At the r2SCAN with HSE06's shift level, amorphous Ge48Sb22S30 (at.%) (remark: a learned potential made the glass) shows a refractive index at 1550 nm of 4.165. At the r2SCAN with HSE06's shift level, amorphous Ge34Te15Se51 (at.%) (remark: a learned potential made the glass) shows a refractive index at 1550 nm of 2.934.